We ran PBEsol+DMFT at 600 K with a fixed double counting, paramagnetic on Co₄ThB (P6/mmm) (double counting: fixed, kelvin: 600) and found that its DMFT spectral gap in the paramagnetic state is 0.0 eV, its effective mass enhancement from dynamical mean-field theory is 2.0, its DMFT Sommerfeld coefficient per mole of formula units is 63.4 mJ/(mol K²), its largest screened local moment along one axis from paramagnetic DMFT is 1.0 μB and its largest instantaneous local magnetic moment along one axis from DMFT is 1.63 μB. When HfYF₇ (Ama2) is calculated with TASK, the calculated Eg^dir − Eg (TASK) is 0.00 eV. When Rb3CoO3(O2) (P21/m) is calculated with r2SCAN+U, the D_calc is 4.05 g/cc. When BaNiO2 (I212121) is calculated with r2SCAN+U, the D_calc is 5.70 g/cc and the energy relative to the most stable decomposition products is 191 meV per atom.